Computed values

formula; space group; case; method; remark; result
MgPt3; Pm-3m; (1 1 1) facet, slab thickness = 9.0 Å; r2SCAN+SOC; doubtful; DOS within ~0.2 eV of E_F 0.829 states/eV per atom
AgCuAl6; Fm-3m; Co replacing Cu, site fraction 1/4; HSE06 hybrid DFT; -; DOS within ~0.4 eV of E_F 0.339 states/eV per atom
V4InC2Sb; P-6m2; W replacing vanadium (site 2 of 2), site fraction 1/16; HSE06 hybrid DFT; -; substitutional energy 1.2 eV
MgHg2ZnTe4; R3m; neutral Hg antisite on the Te site (next to 3 Hg and 1 Zn), 32 atoms/cell; r2SCAN meta-GGA; -; "average outward movement of the atoms coordinating the defect site 0.014 Å; maximum host-atom displacement Δr_max 0.265 Å"
Ir5InAl4; P4/mmm; Cd replacing In, site fraction 1/4; DFT (PBEsol); -; substitutional energy 0.2 eV
Cd2HgZnS4; I-4; neutral Zn-on-Hg antisite, 32-atom cell, from the pure elements; r2SCAN meta-GGA; -; ΔE_f -1.4 eV
Sn2GeSi; P21/m; -; SevenNet-0+D3(BJ) (machine-learned potential); -; minimum optical phonon frequency ω_min at the Γ point (imaginary modes negative) 39.63 cm^-1
Au5Cu4Ga2; C2/m; (0 0 1) facet, slab thickness = 9.6 Å; r2SCAN+D4+SOC; -; DOS within ~0.2 eV of E_F 0.337 states/eV per atom
Pb8Se3Te5; P-4m2; neutral Se vacancy (site 1 of 2), 32-atom cell, from the pure elements; HSE06 hybrid DFT; doubtful: it includes the strain energy of another functional's geometry; ΔE_f 2.6 eV
Fe2RhAu; I4/mmm; (100) surface, 7.6 Å film; MS-B86bl; -; net magnetic moment μ 1.8 μB/atom
La3Ag2Zn; -; thin (110)-oriented layer, t_film ≈ 11 Å, surface ∥ parent {110}_cubic, outermost La → Y; r2SCAN meta-GGA; -; electron work function 3.3 eV
orthorhombic perovskite LaMnO3; -; neutral Mn antisite on the La site, 40 atoms/cell; r2SCAN meta-GGA; -; "cell spin magnetic moment 36 μ_B; largest atomic spin magnetic moment 4.296 μ_B"
Sr2CaP4; Fdd2; (010) surface, 12.8 Å film; DFT-LDA; -; IP 3.5 eV
Zn4S3Te; R3m; (11-20) facet, slab thickness = 7.8 Å; HSE06 hybrid DFT; -; calculated VBM–CBM gap 2.8 eV
Mg3Ge2; P43212; (1 0 0) facet, slab thickness = 10.6 Å; DFT (PBEsol); -; calculated VBM–CBM gap 0.0 eV
TiPd3Zn4; P4/mmm; -; DFT (PBEsol); -; DOS within ~0.4 eV of E_F 0.510 states/eV per atom
Mn15VB16; P1; -; SOGGA; -; "DOS within ~0.4 eV of E_F 0.693 states/eV per atom; spin polarization near the Fermi level 25.58 %; largest atomic spin magnetic moment 1.871 μ_B"
La3Ti2N6; I4/mmm; (1 0 1) facet, slab thickness = 7.7 Å; HSE06 hybrid DFT; -; calculated VBM–CBM gap 0.0 eV
SnGeSe2; -; Br replacing Se (next to 2 Ge and 1 Sn) in a sheet, site fraction 1/16; r2SCAN meta-GGA; doubtful: it relaxed to a cell whose proportions differ from the given one's by over 8%; "calculated widest gap in the density of states around E_F 0.694 eV; calculated occupied-unoccupied gap 0.000 eV"
Mg2Pd9Au; P4/mmm; Ni substituting for Au, 1 in 4; r2SCAN meta-GGA; -; "DOS within ~0.4 eV of E_F 0.827 states/eV per atom; spin polarization near the Fermi level -8.28 %; largest atomic spin magnetic moment 1.161 μ_B"
Hf6Ni2CO; C2/m; -; r2SCAN meta-GGA; -; average volume per atom 16 A^3/atom
Pt2PdAl; P4/mbm; Ir replacing Pt, site fraction 1/16; BEEF-vdW; doubtful: it includes the strain energy of another functional's geometry; substitutional energy 0.5 eV
Ti3CrC4; R-3m; Ta substituting for Ti (site 2 of 2), 1 in 12; r2SCAN meta-GGA; doubtful; substitutional energy 0.2 eV
MnTe2; Cmcm; neutral Te self-interstitial, 24 atoms/cell; r2SCAN+rVV10; -; "DOS within ~0.4 eV of E_F 0.391 states/eV per atom; spin polarization near the Fermi level 11.20 %; cell spin magnetic moment 0.783 μ_B; largest atomic spin magnetic moment 3.863 μ_B"
4H hexagonal Ag; -; (10-11) facet, slab thickness = 4.2 Å; r2SCAN meta-GGA; -; "mean nearest-neighbour (NN) spacing 2.831 Å; slab thickness d between the centres of the outermost atoms 2.570 Å; shortest nearest-neighbor distance 2.822 Å"
orthorhombic La2CuO4; -; Hf replacing Cu, site fraction 1/4; HSE12s; -; DOS within ~0.4 eV of E_F 0.089 states/eV per atom
NiSiP2; P3m1; (11-20) facet, slab thickness = 5.2 Å; DFT (PBEsol); -; surface energy γ 1.0 J/m^2
Sr3RuO6; R-3; neutral O-site vacancy (site 2 of 2), 40 atoms/cell; HISS; -; "cell spin magnetic moment 10 μ_B; largest atomic spin magnetic moment 1.965 μ_B"
YZrN2; P4/mmm; -; TM; doubtful: it includes the strain energy of another functional's geometry; formation energy per atom -1.8 eV atom⁻¹
Ge2Si3; C2/c; (001) surface, 9.3 Å film, hydrogen-capped; r2SCAN meta-GGA; -; surface energy γ relative to the bulk crystal and gas-phase H2 0.303 J/m^2
SrCaMg4Ag8; P4/mmm; -; MS-B86bl; -; "DOS within ~0.4 eV of E_F 0.360 states/eV per atom; energy relative to the composition-weighted average of CaMg2Ag4 and SrMg2Ag4 in their I4/mmm forms 1.541 meV atom⁻¹"
Co2PdAl3; P4/mmm; -; DFT (PBEsol); -; "elastic stiffness coefficient c33 237.3 GPa; elastic stiffness coefficient c44 118.2 GPa; Poisson's ratio (Voigt–Reuss–Hill average) 0.278; longitudinal sound velocity v_l (polycrystalline) 6.727 km/s; isotropic aggregate V_S 3.731 km/s; Debye temperature from elastic constants 537.2 K"